| Compound | Space group | Functional | Remark | Intraband plasma energy for polarisation parallel to the basal plane [eV] |
|---|---|---|---|---|
| Hf2N | I41/amd | r²SCAN | doubtful | 3.428 |
| rhombohedral Zr3Mo2 | R-3m | GGA-PBEsol | doubtful | 3.623 |